{"compound": "wurtzite Zn0.67Mg0.33O with Ce on 4.17% of the cation sites and compensating vacancies on 4.17% of the cation sites", "system": "stress-free, one quasi-random Zn28Mg16Ce2O48 cell", "method": "r²SCAN+rVV10", "average Born effective charge of O perpendicular to the c axis [e]": -2.00, "mean Z*33 of O (3 ∥ c) [e]": -2.08}
{"compound": "w-AlN with 2.08% of the anion sites occupied by C and 2.08% by O", "system": "stress-free, Al48CN46O cell", "method": "r²SCAN+rVV10", "average Born effective charge of O perpendicular to the c axis [e]": -2.38, "mean Z*33 of O (3 ∥ c) [e]": -2.10}
{"compound": "wz-ZnO:Na,Y with 8.33% Na and 8.33% Y as percentages of all cation sites", "system": "stress-free, one quasi-random Zn40Na4Y4O48 cell", "method": "r²SCAN+rVV10", "average Born effective charge of O perpendicular to the c axis [e]": -2.09, "mean Z*33 of O (3 ∥ c) [e]": -2.13}
{"compound": "wurtzite Al0.67Sc0.33N with O on 6.25% of the anion sites and compensating vacancies on 2.08% of the cation sites", "system": "stress-free, one quasi-random Al31Sc16N45O3 cell", "method": "r²SCAN+rVV10", "average Born effective charge of O perpendicular to the c axis [e]": -2.12, "mean Z*33 of O (3 ∥ c) [e]": -2.81}
{"compound": "wurtzite GaN with Mg on 4.17% of the cation sites and O on 4.17% of the anion sites", "system": "stress-free, one quasi-random Ga46Mg2N46O2 cell", "method": "r²SCAN+rVV10", "average Born effective charge of O perpendicular to the c axis [e]": -2.43, "mean Z*33 of O (3 ∥ c) [e]": -2.82}
{"compound": "wz-ZnO:Li,Al with 16.7% Li and 16.7% Al as percentages of all cation sites", "system": "stress-free, one quasi-random Zn32Li8Al8O48 cell", "method": "r²SCAN+rVV10", "average Born effective charge of O perpendicular to the c axis [e]": -1.95, "mean Z*33 of O (3 ∥ c) [e]": -2.01}